DFT results

Calculations on Ba₂SeTe (Pmmn) with HSE06 (remark: doubtful: the k-points may have missed a band edge, or a crossing of bands) yield a calculated energy band gap of 2.29 eV.
Calculations on the (100) surface of CdZnO2 (Pna21) (14.7 Å film) with r²SCAN yield an ionization potential (IP) of 5.64 eV.
With rVV10, we obtain for a sheet of HfSeHBr (R3m) (3 layers) (remark: doubtful) an ionization potential (IP) of 6.23 eV.
With LDA, we obtain for Si substituting for Ga (site 3 of 4) in Ga4SeS3 (P-6m2) (1 in 32) (remark: doubtful: it includes the strain energy of another functional's geometry) a substitutional energy of 1.50 eV.
With r2SCAN+D3(BJ)-ATM, we obtain for a Ta substitutional on Ti in intermetallic TiV₅W₂ (I4/mmm) (1 in 4) a substitutional energy of -0.09 eV.
With r²SCAN, we obtain for the (100) surface of Zr5NbC5 (C2/m) (14.7 Å film) a surface energy per unit area of 3.62 J/m2.
Calculations on neutral vanadium on the Ca site in Ca₂VO₃ (calcium vanadium oxide) (Immm) (36-atom cell) with r2SCAN-L yield a net spin magnetisation per cell of 3 μ_B and a maximum site-projected spin moment of 2.518 μ_B.
Calculations on a (010) slab of AgZnGaTe₃ (silver zinc gallium telluride) (Cm) (4.3 Å film) with HSE06 yield a mean distance to the closest neighbouring atom of 2.591 angstrom, a film thickness measured between the outermost atomic centers of 2.775 angstrom and a shortest nearest-neighbor distance of 2.542 angstrom.